Compound	Symmetry	System	Theory	Remark	Result
As1 K1 Li2	Pmmn	(010) face, 9.9-Å-thick slab	PET-MAD-S 1.6 (machine-learned potential)	-	surface energy 0.46 J/m2
Hf2N	Pnnm	(001) surface, 4.8 Å film	LDA+SOC	-	density of states within about 0.2 eV of the Fermi level 0.888 states/eV per atom
ordered In$_{0.25}$Ga$_{0.5}$Al$_{0.25}$P	P3m1	(11$\bar{2}$0) face, 7.8-Å-thick slab	HISS	-	ionization energy 6.31 eV
Y3Ru2Ni	P4/mmm	neutral Ru vacancy, 24-atom cell	r2SCAN meta-GGA	-	mean outward shift of the defect site's first shell of neighbours 0.013 Å; largest shift of a host atom 0.069 Å
B2 Ir1 Ni3	C2/m	-	GGA-PBEsol	without LO-TO splitting	top optical phonon 579 cm-1
Ce1 Co2 Ge2	I4/mmm	(100) face, 8.0-Å-thick slab	PBEsol+SOC	-	work function 4.13 eV
Ba2Cu3O5	Cmmm	(100) surface, 4.0 Å film	optPBE-vdW	-	calculated band gap 0.00 eV
B2 CoAl	Pm-3m	Ni substituting for Co, 1 in 16	MS-B86bl	doubtful: it includes the strain energy of another functional's geometry	substitution energy 0.18 eV
Cu1 Fe2 Sc5	Fmmm	neutral Sc vacancy ($\mathrm{V_{Sc}}$) (5-fold site), pure-element reservoirs, 32-atom supercell	PET-OMat-S (machine-learned potential)	-	defect formation energy 1.95 eV
Al4 Co1 Ir2	R$\bar{3}$m	(0001) face, 19.9-Å-thick slab	WC	-	density of states within about 0.2 eV of the Fermi level 0.514 states/eV per atom
RuCu5	C2/m	(100) surface, 11.5 Å film	r2SCAN+SOC	-	density of states within about 0.2 eV of the Fermi level 0.508 states/eV per atom
BaPdGeSi2	I4mm	As substituting for Ge, 1 in 5	r2SCAN meta-GGA	-	density of states within about 0.4 eV of the Fermi level 0.320 states/eV per atom
Ag2 Al4 Cu1	R3m	Pb at the Al position ($\mathrm{Pb_{Al}}$) (next to 3 Ag, 6 Al and 3 Cu), on 1 of 16 sublattice sites	r2SCAN+rVV10	-	density of states within about 0.4 eV of the Fermi level 0.314 states/eV per atom
BaCaF2	R-3m	(10-10) surface, 7.5 Å film	SevenNet-0+D3(BJ) (machine-learned potential)	-	surface energy 0.35 J/m2
Hf1 N2 Ti1 Zr1	Cm	-	r2SCAN+rVV10	doubtful: it includes the strain energy of another functional's geometry	energy of mixing from Zr2TiN2 and Hf2TiN2 in the C2/m structure 2.618 meV/atom
ordered Y$_2$Si$_{0.5}$Ge$_{0.5}$S	I$\bar{4}$m2	P at the Ge position ($\mathrm{P_{Ge}}$), on 1 of 4 sublattice sites	HSE06 hybrid DFT	doubtful: it includes the strain energy of another functional's geometry	substitution energy -2.00 eV
In1 Rh5 Sc4	P4/mmm	(110) face, 9.1-Å-thick slab	r2SCAN meta-GGA	-	work function 4.14 eV
BaCaRh6Ge4	P6/mmm	-	optB88-vdW	doubtful: the cell and its end members may not have kept one structure	energy of mixing from BaRh3Ge2 and CaRh3Ge2 in the P6/mmm structure 12.51 meV/atom
Ba2 Cu1 Pt1	R3m	(11$\bar{2}$0) face, 6.7-Å-thick slab	r2SCAN+SOC	doubtful: it includes the strain energy of another functional's geometry	surface energy 0.56 J/m2
Y6C2PS3	C2/m	-	MACE-MPA-0 (machine-learned potential)	-	volume 20.1 Å³/atom
ordered PtS$_{0.25}$Se$_{1.75}$	P3m1	I at the Se position ($\mathrm{I_{Se}}$) (site 1 of 7), on 1 of 21 sublattice sites	HSE06+D3(BJ)	doubtful: it relaxed to a cell whose proportions differ from the given one's by over 8%	density of states within about 0.4 eV of the Fermi level 0.234 states/eV per atom
Cr1 Se8 V3	R$\bar{3}$m	-	PET-OMat-S (machine-learned potential)	doubtful: it includes the strain energy of another functional's geometry	energy of formation -0.62 eV/atom
Br2 Cl2 Mn1	P$\bar{1}$	-	r2SCAN meta-GGA	-	largest spin moment on one atom 3.036 μB
LaAu2Ge2	I4/mmm	Ni substituting for Au, 1 in 10	r2SCAN+rVV10	-	density of states within about 0.4 eV of the Fermi level 0.303 states/eV per atom